First-principles data

Calculations on LaVF<sub>7</sub> (Pmmn, orthorhombic) with r2SCAN+rVV10 yield a shear modulus of 27 GPa and a modulus of elasticity in tension of 68 GPa. With DFT-r2SCAN, we obtain for BaPrFe<sub>2</sub>O<sub>6</sub> (I4/mmm, tetragonal) (remark: 4f moments left out) a max. atomic moment of 3.73 μB, a magnetization of 0.38 T, a magnitude of the spin polarization at the Fermi level of 22 % and a FM stabilisation energy against the most favourable competing order of -39 meV per magnetic atom. Calculations on Rb2LiVCl6 (R-3m) with DFT-r2SCAN yield an atomic volume of 25.1 Å³ per atom. Calculations on Mn4CrS5 (I-4) with r2SCAN+rVV10 yield a calculated band gap of 0.57 eV. Calculations on TiO2(B) (C2/m) with DFT-HSE06 yield a calculated E<sub>g</sub> (direct) of 4.58 eV. Experiment gives TiO2 (anatase, I41/amd) a smallest direct gap of 3.5 eV. Calculations on TcAl (P4/nmm, tetragonal) with DFT-r2SCAN yield a magnetic moment per atom of 0.00 Bohr magnetons per atom. With DFT-r2SCAN, we obtain for double perovskite LiSm<sub>2</sub>IrO<sub>6</sub> a current spin polarization along the optimal direction of 0.0 %, a max. AM spin splitting of 0.00 eV, an average altermagnetic (AM) splitting of opposite-spin bands of 0.000 eV and an energy gain of the most stable altermagnetic configuration over the lowest non-altermagnetic one of -19.2 meV per magnetic atom. With DFT-PBE, we obtain for OsBe (Pm-3m, cubic) a magnetic moment per atom of 0.00 Bohr magnetons per atom.